According to HSEsol, Cu16Zn7InSn8NTe7Se24 (Cm) has a calculated density of 5.87 g/cm^3.

According to r²SCAN, Ti6Al2C5 (R-3m) has a net magnetization of 0.00 μB/atom.

According to r²SCAN, Ni3Cu2Al5 (P4/mmm) has a net magnetization of 0.00 μB/atom.

At the r²SCAN level, BeSiAs2 (Pmc2_1) shows a shear modulus of 63 GPa and a modulus of elasticity of 152 GPa.

According to r²SCAN, NiCu2Be3 (P-3m1) has a bulk modulus B of 167 GPa.

According to r²SCAN, Co2PdPt (P4/mmm) has a maximum local magnetic moment of 2.23 Bohr magnetons, a spontaneous magnetization of 1.09 T, an absolute value of the spin polarization at E_F of 59 % and a ferromagnetic stabilization energy relative to the lowest competing magnetic order of 69 meV per magnetic atom.

According to HSE06, Cd3SiO4F2 (Pnma) has a computed minimum direct band gap of 3.68 eV, a computed electronic band gap E_g with SOC included of 3.68 eV, a calculated density of 5.62 g/cm^3 and an energy relative to competing phases of -18 meV per atom.

According to r²SCAN, CsNiPtGe2 (C2) has a cell volume per atom of 25.7 Å³/atom.

At the r2SCAN+rVV10 level, NaAlS2 (R-3m) shows a calculated density of 2.69 g/cm^3, an energy relative to competing phases of 21 meV per atom and a cohesive energy of the solid of 4.16 eV per atom.

At the DD-r2SCANH level, NaAlO2 (Cm) shows a computed E_gap of 7.01 eV.

According to r²SCAN, Li3Mg13Al13As4Se8S20 (P-42m) has a shear modulus of 23 GPa and a modulus of elasticity of 61 GPa.

At the r²SCAN level, Sr2Ti2As2OF2 (I4/mmm) shows a cell volume per atom of 17.8 Å³/atom.

According to r²SCAN, the ordered Li6Mg0.25Zn1.75P (0001) surface (P3m1) has a surface energy σ of 0.55 J/m^2.

At the r²SCAN level, Ti2CN (R-3m) shows a calculated density of 5.16 g/cm^3, an energy relative to competing phases of 8 meV per atom, a cohesive energy of the solid of 6.93 eV per atom and a density of states at the Fermi level of 0.33 per eV per atom.

At the r²SCAN level, the YMn2B2C (101) surface (I4/mmm) shows an E_vac − E_F of 2.50 eV.

According to r²SCAN, ZrZnTl (P6_3/mmc) has a net magnetization of 0.00 μB/atom.

At the HSEsol level, AuIn18Sb5S36 (Pm) shows a computed E_gap of 1.47 eV.

At the LDA level, Ta2VSi2 (P4/mbm) shows a cell volume per atom of 14.3 Å³/atom.

At the r²SCAN level, TaGe2 (I4/mmm) shows a formation energy from the elements of -0.15 eV per atom.

At the r2SCAN+rVV10 level, the (100) surface of La31YCTe23 (P1) shows a surface energy σ of 0.97 J/m^2.

At the r²SCAN level, Ba3Lu2O6 (I4/mmm) shows a cell volume per atom of 18.0 Å³/atom.

According to r²SCAN, the RhPdAuIn2 (110) surface (Cmmm) has an E_vac − E_F of 4.43 eV.

According to r²SCAN, Hf6Sn3C4 (P-6m2) has a net magnetization of 0.00 μB/atom.

According to r²SCAN, TaNb11Si11B (Cm) has a net magnetization of 0.00 μB/atom.